Computed values

Q: What does r²SCAN+rVV10 give for C8H5FeNO2S in No. 11?
A: The field gradient Vzz (O) is 1.53 ×10²¹ V/m², the field gradient's asymmetry (O) is 0.75, the quadrupole coupling size (O) is 0.946 MHz, the highest NQR line (O) is 0.261 MHz, the field gradient Vzz (S) is 21.3 ×10²¹ V/m² and the field gradient's asymmetry (S) is 0.01.

Q: What does r2SCAN give for MoRhIr2 in No. 40?
A: The plasma frequency is 5.00 eV, the rms Fermi velocity is 4.70 ×10⁵ m/s, the resistivity times mean free path is 9.96 ×10⁻¹⁶ Ω m², the lowest plasma frequency is 4.60 eV, the highest plasma frequency is 5.31 eV and the resistivity times mean free path along best axis is 9.24 ×10⁻¹⁶ Ω m².

Q: What does HSE06 give for MnAuAsO in P4/nmm?
A: The calculated band gap is 0.00 eV.

Q: What does r²SCAN+rVV10 give for Ca2AuSb in No. 225?
A: The bulk over shear modulus is 1.66, the longitudinal sound speed is 3.79 km/s, the transverse sound speed is 2.19 km/s, the mean sound speed is 2.43 km/s, the Debye temperature is 245 K and the minimum lattice thermal conductivity is 0.52 W/(m K).

Task: estimate the r²SCAN+rVV10 result for C13H28N2O13 in P1.
Answer: distance to the next valence band 0.14 eV

Q: What does r2SCAN give for Hf4FePd in P4/mcc?
A: The states at the Fermi level is 1.03 per eV per atom.

Q: What does r2SCAN give for Sr3AgSbO6 in No. 167?
A: The bulk modulus is 102 GPa.

Task: estimate the r2SCAN result for AgPdSnSe4 in Imma.
Answer: mean Bader basin volume (Ag) 23.8 Å³, mean Bader basin volume (Pd) 16.6 Å³, mean Bader basin volume (Sn) 17.4 Å³ and mean Bader basin volume (Se) 27.5 Å³

Task: estimate the r²SCAN+SOC result for AcBiOS2 in No. 129.
Answer: valence spin splitting 0.00 meV, valence spin splitting coefficient α 0.00 eV Å, conduction spin splitting 0.00 meV and conduction spin splitting coefficient α 0.00 eV Å

Task: estimate the r2SCAN result for the 237Np Mössbauer spectrum of Rb2NaNp3O12 in R-3m.
Answer: isomer shift against NpAl2 (Np) -80 mm/s, quadrupole coupling (Np) 214.57 mm/s, field gradient Vzz (Np) 110 ×10²¹ V/m² and field gradient's asymmetry (Np) 0.26

Task: estimate the r²SCAN+U result for Ca2CoO4 in Immm.
Answer: mean Bader basin volume (Ca) 11.5 Å³, mean Bader basin volume (Co) 6.3 Å³ and mean Bader basin volume (O) 12.6 Å³

Q: What does r2SCAN give for CoPd3 in No. 123?
A: The absorption of a small sphere in water (400 to 700 nm) is 15 μm²/μm³ and the absorption of a small sphere in water (700 to 1350 nm) is 3.1 μm²/μm³.

Task: estimate the r2SCAN result for PbB2S4 in No. 66.
Answer: electron density of states mass 1.7 m_e, effective density of conduction states at 300 K 5.7e+19 per cm³, distance to the next conduction band 0.26 eV, hole mass 0.63 m_e, hole density of states mass 1.3 m_e and effective density of valence states at 300 K 3.8e+19 per cm³

Q: What does r2SCAN give for V2Fe5SiB2 in No. 127?
A: The states at the Fermi level per eV per atom of its element (V 3d) is 0.34, the states at the Fermi level per eV per atom of its element (Fe 3d) is 0.36, the states at the Fermi level per eV per atom of its element (Si 3p) is 0.036 and the states at the Fermi level per eV per atom of its element (B 2p) is 0.042.

Task: estimate the r²SCAN+U result for La2FeAlO6 in No. 148.
Answer: hole mass (in the ab plane) 4.4 m_e and hole mass (along c) 2.0 m_e

Experimentally, Cu3FeS8 (fukuchilite, pyrite group, Pa-3) has a density of 4.8 g/cm³ (calculated from X-ray cell).
Task: estimate the r2SCAN result for Cu3FeS8 in No. 148.
Answer: shear modulus 57.0 GPa, Young's modulus 144 GPa, Poisson ratio 0.26, density 4.55 g/cm³, hydrostatic bulk modulus 102 GPa and universal anisotropy index 0.03

Q: What does r2SCAN give for RbNaGeF6 in No. 149?
A: The nearest neighbours (Ge–F) is 1.81 Å, the nearest neighbours (Na–F) is 2.29 Å and the nearest neighbours (Rb–F) is 2.81 Å.

Task: estimate the r2SCAN result for SrIrPdIn2 in No. 129.
Answer: calculated band gap 0.00 eV

Task: estimate the r²SCAN+rVV10 result for Rb3VTe2Se2 in No. 42.
Answer: nearest neighbours (V–Se) 2.25 Å, nearest neighbours (V–Te) 2.54 Å and nearest neighbours (Rb–Se) 3.37 Å

Task: estimate the r2SCAN result for Rb2PuO5 in No. 123.
Answer: site moments (Pu) 1.08 μB

Task: estimate the r2SCAN result for Sc5CuAg4 in No. 123.
Answer: mean Bader basin volume (Sc) 12.0 Å³, mean Bader basin volume (Cu) 23.6 Å³ and mean Bader basin volume (Ag) 27.3 Å³

Task: estimate the r²SCAN+rVV10 result for AgZn2Cl5 in Cmcm.
Answer: electron mass within layers 0.46 m_e, electron density of states mass 0.45 m_e, effective density of conduction states at 300 K 7.5e+18 per cm³, distance to the next conduction band 0.35 eV, hole mass 9.9 m_e and hole mass within layers 8.5 m_e

Q: What does r²SCAN+U+rVV10 shifted to the HSE06 gap give for VN2F4 in P2/m?
A: The refractive index at long wavelengths is 1.54, the electronic permittivity is 2.38, the refractive index at 589 nm is 1.56, the birefringence at long wavelengths is 0.279, the birefringence at 589 nm is 0.298 and the Abbe number is 41.

Task: estimate the r²SCAN+U result for Li5Co3O8 in C2/m.
Answer: electron mass (along b) 13 m_e